According to r²SCAN, the Ta-Pd-Cu compound TaPd$_{10}$Cu$_4$ in I4/m has an enthalpy of formation of -0.23 eV atom⁻¹.
At the r²SCAN level, a (110)-oriented surface of Au-Zn-Al compound AuZnAl in F$\bar{4}$3m shows an E$_{surf}$ of 1.11 J/m².
According to r2SCAN+U, Al3NdCe2CaSiO12 in C2/c, No. 15 (remark: 4f moments left out; the magnetic order is undecided) has a maximum atomic magnetic moment μ$_{max}$ of 0.95 μ_B, a net magnetization of 0.11 T and a magnetic energy difference ΔE = E$_{other}$ − E$_{FM}$ (lowest-energy other order) of 0.0 meV per magnetic atom.
At the GW (G0W0 from r2SCAN) level, Sr15SnW8O40 in P1 (start: r²SCAN) shows a calculated E$_{gap}$ of 4.21 eV.
According to r²SCAN, FeAl$_2$Si (iron aluminum silicide) in P6$_3$/mmc has a volume per atom of 13.1 A^3/atom.
At the r²SCAN level, the Pt-Ag-Sn compound Pt$_3$AgSn$_4$ in P6$_3$/mmc shows a volume per atom of 20.9 A^3/atom.
According to r²SCAN, Cu9Sn8 in Fmm2 has a total magnetic moment per atom of 0.00 μB/atom.
According to r²SCAN, Nb$_5$Se$_4$ (niobium selenide) in I4/m has a bulk modulus of 122 GPa.
According to r²SCAN, Mn$_5$Sc$_3$Ti$_4$O$_{16}$ (manganese scandium titanium oxide) in P2 has an enthalpy of formation of -2.93 eV atom⁻¹.
According to r²SCAN, orthorhombic perovskite YGaO$_3$ has a CB to CB+1 separation ΔE at the CBM k-point of 1.83 eV, a minimum splitting between the top two valence bands near the VBM of 0.00 eV, an effective hole mass m$_h$* along the direction of smallest mass of 2.32 m_e, an effective hole mass m$_h$* along the direction of largest mass of 7.42 m_e, an abs(E$_v$↑ − E$_v$↓) of 0.00 eV and a separation ΔE between the top valence band and the next lower band at the hole band edge of 0.07 eV.
At the r2SCANh level, Ag14In6Ga7IrO28 in P-3 shows a mass per unit volume of 7.53 g/cm³ and a decomposition energy ΔE$_d$ (compound minus competing phases) of 54 meV per atom.
According to RPBE, a (01$\bar{1}$2)-oriented surface of SrO (strontium monoxide) in P$\bar{3}$m1 (remark: on (01−12), C next to Sr, H to O) has a RPBE dissociative adsorption energy of CH$_4$ (adjacent fragments) of 0.21 eV.
According to BEEF-vdW against the same mixture relaxed again, FrRb$_{11}$(OCN)$_{11}$(SeCN) in P1 (compare: mixture) (remark: relaxed again to a volume 11% larger than its try's) has a BEEF-vdW energy relative to the mixture of competing phases of -12 meV per atom.
According to r²SCAN, the Y-Pb-Sn compound YPb$_2$Sn in Cmcm has a shear modulus μ of 26 GPa and an E of 66 GPa.
According to r²SCAN, a (010)-oriented surface of Al$_5$Ge (aluminum germanide) in Cmmm has an E$_{surf}$ of 0.79 J/m².
According to r²SCAN, Mn$_2$C (manganese carbide) in I4$_1$/amd has a maximum atomic magnetic moment μ$_{max}$ of 3.04 μ_B, a net magnetization of 0.00 T, a magnitude of the spin polarization at the Fermi level of 0.00 % and a magnetic energy difference ΔE = E$_{other}$ − E$_{FM}$ (lowest-energy other order) of -17 meV per magnetic atom.